Computed values

InAs (F-43m) with Tl replacing 3.12% of the In atoms (5.6×10²⁰ cm⁻³), regular array of uncharged dopant atoms, r2SCAN+rVV10-optimized cell of the undoped host, spin-orbit effects omitted | TASK on r²SCAN geometries (remark: not checked against measurements) | electron–dopant scattering potential (rms matrix element × cell volume) for states 0.90 Å⁻¹ apart and 1.27 eV from the band edge 110 eV Å³
Zr-doped InGaZnO4 (R3m, 4% of Ga sites, 4.9×10²⁰ cm⁻³), Ga/Zn layer-ordered crystal, periodic neutral dopants, pristine r2SCAN cell, no SOC | LAK on r²SCAN geometries (remark: not checked against measurements) | electron–dopant scattering potential (rms matrix element × cell volume) for states 0.50 Å⁻¹ apart and 0.80 eV from the band edge 16 eV Å³
F-43m GaAs with [B_Ga] = 1.4×10²¹ cm⁻³ (6.25% of Ga sites), neutral dopants on a regular lattice, r2SCAN cell of the dopant-free crystal, SOC off | LAK on r²SCAN geometries (remark: not checked against measurements) | electron–dopant scattering potential (rms matrix element × cell volume) for states 1.11 Å⁻¹ apart and 0.41 eV from the band edge 33 eV Å³
β-Ga2O3 (space group C2/m) doped with 1.6×10²¹ cm⁻³ La (4.17% substitution on the Ga sublattice), ordered array of neutral impurities, 6 nearest-neighbor O, pure host's r2SCAN lattice, local symmetry Cs, spin-orbit coupling neglected | r²SCAN (remark: not checked against measurements) | electron–dopant scattering potential (rms matrix element × cell volume) for states 0.67 Å⁻¹ apart and 1.21 eV from the band edge 44 eV Å³
substitutional Si_(1−x)Te_x (Fd-3m, x = 3.12%, [Te] = 1.5×10²¹ cm⁻³), neutral dopants on a regular lattice, r2SCAN cell of the dopant-free crystal, SOC off | LAK on r²SCAN geometries (remark: not checked against measurements) | electron–dopant scattering potential (rms matrix element × cell volume) for states 1.15 Å⁻¹ apart and 0.13 eV from the band edge 77 eV Å³
F-43m GaAs with [N_As] = 1.4×10²¹ cm⁻³ (6.25% of As sites), neutral dopants on a regular lattice, r2SCAN cell of the dopant-free crystal, SOC off | r²SCAN (remark: not checked against measurements) | electron–dopant scattering potential (rms matrix element × cell volume) for states 1.11 Å⁻¹ apart and 0.41 eV from the band edge 110 eV Å³
InAs (F-43m) with Se on 3.12% of the As sites (5.6×10²⁰ cm⁻³), periodic array of neutral dopants, at the undoped r2SCAN+rVV10 lattice, no spin-orbit coupling | LAK on r²SCAN geometries (remark: not checked against measurements) | electron–dopant scattering potential (rms matrix element × cell volume) for states 0.90 Å⁻¹ apart and 1.27 eV from the band edge 58 eV Å³
Ge (Fd-3m) with As on 0.463% of the Ge sites (2.0×10²⁰ cm⁻³), periodic array of neutral dopants, at the undoped r2SCAN lattice, no spin-orbit coupling, conduction band edge taken at L | LAK on r²SCAN geometries (remark: not checked against measurements) | electron–dopant scattering potential (rms matrix element × cell volume) for states 1.11 Å⁻¹ apart and 0.03 eV from the band edge 110 eV Å³
InP (F-43m) with S on 1.56% of the P sites (3.1×10²⁰ cm⁻³), periodic array of neutral dopants, at the undoped r2SCAN+rVV10 lattice, no spin-orbit coupling | r²SCAN (remark: not checked against measurements) | electron–dopant scattering potential (rms matrix element × cell volume) for states 0.93 Å⁻¹ apart and 0.88 eV from the band edge 130 eV Å³
β-Ga2O3 (space group C2/m) doped with 1.6×10²¹ cm⁻³ Ti (4.17% substitution on the Ga sublattice), ordered array of neutral impurities, 6 nearest-neighbor O, pure host's r2SCAN lattice, local symmetry Cs, spin-orbit coupling neglected | HSE06 on r²SCAN geometries (remark: not checked against measurements) | electron–dopant scattering potential (rms matrix element × cell volume) for states 0.67 Å⁻¹ apart and 1.21 eV from the band edge 50 eV Å³
heavily doped InGaZnO4 (R3m) in which 1.4×10²¹ hafnium atoms per cm³ replace 11.1% of the indium atoms, Ga and Zn ordered into separate layers, periodic C1h impurity centers in the neutral charge state, lattice vectors from r2SCAN before doping, SOC off | r²SCAN (remark: not checked against measurements; another form is close in energy, and other methods may prefer it) | electron–dopant scattering potential (rms matrix element × cell volume) for states 0.73 Å⁻¹ apart and 1.51 eV from the band edge 37 eV Å³
ZnO (P63mc) with In on 2.78% of the Zn sites (1.2×10²¹ cm⁻³), periodic array of neutral dopants, at the undoped r2SCAN lattice, no spin-orbit coupling | HSE06 on r²SCAN geometries (remark: not checked against measurements) | electron–dopant scattering potential (rms matrix element × cell volume) for states 0.60 Å⁻¹ apart and 1.05 eV from the band edge 130 eV Å³
Nb-doped ZnO (P63mc, 2.78% of Zn sites substituted, 1.2×10²¹ cm⁻³), periodic array of neutral dopants, at the undoped r2SCAN lattice, site symmetry m, no spin-orbit coupling | r²SCAN (remark: not checked against measurements; another form is close in energy, and other methods may prefer it; dopant states pin the Fermi level, so the carrier count is an estimate) | electron–dopant scattering potential (rms matrix element × cell volume) for states 0.60 Å⁻¹ apart and 1.05 eV from the band edge 16 eV Å³
GaAs (F-43m) with Al on 6.25% of the Ga sites (1.4×10²¹ cm⁻³), periodic array of neutral dopants, at the undoped r2SCAN lattice, no spin-orbit coupling | HSE06 on r²SCAN geometries (remark: not checked against measurements) | electron–dopant scattering potential (rms matrix element × cell volume) for states 1.11 Å⁻¹ apart and 0.41 eV from the band edge 35 eV Å³
Si3Ge (P-4m2) with Sn on 2.08% of the Si sites (7.5×10²⁰ cm⁻³), ordered alloy, periodic array of neutral dopants, site beside 2 Si and 2 Ge, at the undoped r2SCAN lattice, site symmetry mm2, no spin-orbit coupling | TASK on r²SCAN geometries (remark: not checked against measurements; another form is close in energy, and other methods may prefer it) | electron–dopant scattering potential (rms matrix element × cell volume) for states 0.57 Å⁻¹ apart and 0.21 eV from the band edge 31 eV Å³
heavily Sb-doped 4H-SiC (P6_3mc) with 2.08% substitution on the C sublattice (1.0×10²¹ cm⁻³), periodic supercell, dopant charge state q = 0, h site next to 4 Si, undoped r2SCAN cell parameters, site point group 3m, SOC not included | TASK on r²SCAN geometries (remark: not checked against measurements; another form is close in energy, and other methods may prefer it) | electron–dopant scattering potential (rms matrix element × cell volume) for states 1.18 Å⁻¹ apart and 0.00 eV from the band edge 110 eV Å³
Ge-substituted 3C-SiC (F-43m) at a doping level of 1.8×10²¹ atoms/cm³ (3.7% of C lattice positions), neutral dopants on a regular lattice, r2SCAN cell of the dopant-free crystal, SOC off | HSE06 on r²SCAN geometries (remark: not checked against measurements) | electron–dopant scattering potential (rms matrix element × cell volume) for states 0.96 Å⁻¹ apart and 0.89 eV from the band edge 55 eV Å³
Lu-doped InGaZnO4 (R3m, 6.25% of Zn sites, 7.7×10²⁰ cm⁻³), Ga/Zn layer-ordered crystal, periodic neutral dopants, pristine r2SCAN cell, no SOC | TASK on r²SCAN geometries (remark: not checked against measurements) | electron–dopant scattering potential (rms matrix element × cell volume) for states 0.60 Å⁻¹ apart and 1.09 eV from the band edge 11 eV Å³
SiGe (F-43m) with Sn replacing 3.7% of the Ge atoms (8.7×10²⁰ cm⁻³), chemically ordered alloy, periodic neutral impurities, r2SCAN lattice of the undoped host, spin-orbit coupling neglected | LAK on r²SCAN geometries (remark: not checked against measurements) | electron–dopant scattering potential (rms matrix element × cell volume) for states 1.07 Å⁻¹ apart and 0.12 eV from the band edge 5 eV Å³
Ti-doped InGaZnO4 (R3m, 6.25% of Ga sites, 7.7×10²⁰ cm⁻³), Ga/Zn layer-ordered crystal, periodic neutral dopants, pristine r2SCAN cell, no SOC | TASK on r²SCAN geometries (remark: not checked against measurements; dopant states pin the Fermi level, so the carrier count is an estimate) | electron–dopant scattering potential (rms matrix element × cell volume) for states 0.60 Å⁻¹ apart and 1.09 eV from the band edge 100 eV Å³
β-Ga2O3 (space group C2/m) doped with 1.6×10²¹ cm⁻³ Ge (4.17% substitution on the Ga sublattice), ordered array of neutral impurities, 4 nearest-neighbor O, pure host's r2SCAN lattice, local symmetry Cs, spin-orbit coupling neglected | HSE06 on r²SCAN geometries (remark: not checked against measurements; another form is close in energy, and other methods may prefer it) | electron–dopant scattering potential (rms matrix element × cell volume) for states 0.67 Å⁻¹ apart and 1.21 eV from the band edge 76 eV Å³
Ca-doped ZnO (P63mc, 2.78% of Zn sites substituted, 1.2×10²¹ cm⁻³), neutral dopants on a regular lattice, r2SCAN cell of the dopant-free crystal, SOC off | HSE06 on r²SCAN geometries (remark: not checked against measurements) | electron–dopant scattering potential (rms matrix element × cell volume) for states 0.60 Å⁻¹ apart and 1.05 eV from the band edge 46 eV Å³
heavily doped InGaZnO4 (R3m) in which 3.1×10²¹ tungsten atoms per cm³ replace 25% of the indium atoms, Ga/Zn layer-ordered crystal, periodic neutral dopants, pristine r2SCAN cell, no SOC | r²SCAN (remark: not checked against measurements; dopant states pin the Fermi level, so the carrier count is an estimate) | electron–dopant scattering potential (rms matrix element × cell volume) for states 1.12 Å⁻¹ apart and 2.69 eV from the band edge 24 eV Å³
heavily doped InGaZnO4 (R3m) in which 3.1×10²¹ silicon atoms per cm³ replace 25% of the indium atoms, Ga/Zn layer-ordered crystal, periodic neutral dopants, pristine r2SCAN cell, no SOC | LAK on r²SCAN geometries (remark: not checked against measurements) | electron–dopant scattering potential (rms matrix element × cell volume) for states 1.12 Å⁻¹ apart and 2.69 eV from the band edge 17 eV Å³
ZnO (P63mc) with Hf on 2.08% of the Zn sites (8.8×10²⁰ cm⁻³), periodic array of neutral dopants, at the undoped r2SCAN lattice, no spin-orbit coupling | LAK on r²SCAN geometries (remark: not checked against measurements) | electron–dopant scattering potential (rms matrix element × cell volume) for states 0.60 Å⁻¹ apart and 1.05 eV from the band edge 22 eV Å³
Si (Fd-3m) with Ge on 1.56% of the Si sites (7.7×10²⁰ cm⁻³), periodic array of neutral dopants, at the undoped r2SCAN lattice, no spin-orbit coupling | HSE06 on r²SCAN geometries (remark: not checked against measurements) | electron–dopant scattering potential (rms matrix element × cell volume) for states 0.58 Å⁻¹ apart and 0.04 eV from the band edge 11 eV Å³
β-Ga2O3 (space group C2/m) doped with 3.2×10²¹ cm⁻³ In (8.33% substitution on the Ga sublattice), ordered neutral dopants, site CN = 6 (O neighbors), undoped-host lattice (r2SCAN), w/o SOC | LAK on r²SCAN geometries (remark: not checked against measurements) | electron–dopant scattering potential (rms matrix element × cell volume) for states 0.87 Å⁻¹ apart and 1.74 eV from the band edge 17 eV Å³
SiGe (F-43m) with Bi on 3.12% of the Ge sites (7.3×10²⁰ cm⁻³), ordered alloy, periodic array of neutral dopants, at the undoped r2SCAN lattice, no spin-orbit coupling | LAK on r²SCAN geometries (remark: not checked against measurements) | electron–dopant scattering potential (rms matrix element × cell volume) for states 0.57 Å⁻¹ apart and 0.04 eV from the band edge 34 eV Å³
β-Ga2O3 (space group C2/m) doped with 3.2×10²¹ cm⁻³ Si (8.33% substitution on the Ga sublattice), ordered neutral dopants, site CN = 4 (O neighbors), undoped-host lattice (r2SCAN), w/o SOC | r²SCAN (remark: not checked against measurements) | electron–dopant scattering potential (rms matrix element × cell volume) for states 0.87 Å⁻¹ apart and 1.74 eV from the band edge 6 eV Å³
F-43m InAs with [Sc_In] = 1.1×10²¹ cm⁻³ (6.25% of In sites), regular array of uncharged dopant atoms, r2SCAN+rVV10-optimized cell of the undoped host, spin-orbit effects omitted | HSE06 on r²SCAN geometries (remark: not checked against measurements) | electron–dopant scattering potential (rms matrix element × cell volume) for states 1.03 Å⁻¹ apart and 1.19 eV from the band edge 96 eV Å³
SiGe (F-43m) with Bi on 1.56% of the Si sites (3.7×10²⁰ cm⁻³), ordered alloy, periodic array of neutral dopants, at the undoped r2SCAN lattice, no spin-orbit coupling | r²SCAN (remark: not checked against measurements) | electron–dopant scattering potential (rms matrix element × cell volume) for states 0.57 Å⁻¹ apart and 0.04 eV from the band edge 54 eV Å³
heavily N-doped 4H-SiC (P6_3mc) with 2.78% substitution on the Si sublattice (1.3×10²¹ cm⁻³), dopants: neutral and periodic, site: quasi-cubic, neighbors: 4 C, lattice: undoped r2SCAN, site symmetry: m, SOC: off | HSE06 on r²SCAN geometries (remark: not checked against measurements; another form is close in energy, and other methods may prefer it) | electron–dopant scattering potential (rms matrix element × cell volume) for states 0.79 Å⁻¹ apart and 0.40 eV from the band edge 80 eV Å³